{"formula": "low-density amorphous InGaZnO₄ (5.53 g/cm³)", "case": "Ga atom (bonded to 4 O; 3.32 Å from the defect) at interstitial H (charge +1; as a hydroxyl; nearest metals Ga at 2.5 Å, In at 2.7 Å, In at 2.7 Å, In at 2.8 Å and Zn at 3.1 Å)", "xc": "DFT (r2SCAN)", "remark": "such values missed their lab check; a learned potential made the glass; the sign means little, as η is near 1", "⁷¹Ga quadrupolar coupling constant C_Q [MHz]": 16.4, "η_Q": 0.95}